Within r2SCAN meta-GGA, monoclinic Ag<sub>2</sub>Mn<sub>3</sub>S<sub>6</sub> (space group No. 12) (at a temperature of 300 K) (remark: metallic, and in good metals electrons carry most of the heat; the lattice part leaves out scattering by electrons, so may be too high) is found to have a phonon thermal conductivity along the a axis of 1.0 W/m·K, a b-axis lattice thermal conductivity of 1.5 W/m·K and a κ<sub>L</sub>,c of 0.80 W/m·K.